At the r2SCAN level, yttrium molybdenum nitride (YMoN3) (C2/c) shows a bulk over shear modulus of 1.39, a longitudinal sound speed of 4.82 km/s, a transverse sound speed of 2.92 km/s, a mean sound speed of 3.23 km/s, a Debye temperature of 391 K and a minimum lattice thermal conductivity of 0.98 W/(m K). According to r2SCAN, BaSr2In9 (R-3m) has a permittivity at 633 nm (ε1) of -16 and a permittivity at 633 nm (ε2) of 20. According to r2SCAN, SrLaCuRuO6 (Pc) has a volume of 12.3 Å³ per atom. According to HSE06, C28H37N3O9 (P1) has a calculated band gap of 3.03 eV.